When Li24CuZn7P4 (P3m1) is calculated with PBEsol, the net spin moment is 0.00 Bohr magnetons per atom. When LiAgSiS3 (Cc, #9) is calculated with r2SCAN+rVV10, the net spin moment is 0.00 Bohr magnetons per atom. When Ba2PF (R-3m, #166) is calculated with r2SCAN+rVV10, the net spin moment is 0.00 Bohr magnetons per atom. When Cd4BeS5 (I-4, #82) is calculated with r2SCAN+rVV10, the net spin moment is 0.00 Bohr magnetons per atom.